Calculated properties

Task: estimate the PET-MAD-S 1.6 (machine-learned potential) result for LiRbGeF$_{6}$ (P312) (remark: without LO-TO splitting).
Answer: ω$_{max}$(Γ) 605 cm-1

Task: estimate the r²SCAN result for Mg$_{2}$SO (Cmmm).
Answer: low-frequency dielectric constant 6.4

Q: What does GGA-PBEsol give for the magnesium cadmium mercury selenide MgCd$_{2}$HgSe$_{4}$ (I$\bar{4}$2m) ((001) in-plane biaxial strain of +2.4%)?
A: The minimum optical phonon frequency ω$_{min}$ at the Γ point (imaginary modes negative) is 35.30 cm-1.

Task: estimate the HSE result for the magnesium zinc sulfide Mg$_{2}$ZnS$_{3}$ (P$\bar{3}$m1) (remark: doubtful: it includes the strain energy of another functional's geometry).
Answer: enthalpy of formation -1.25 eV/atom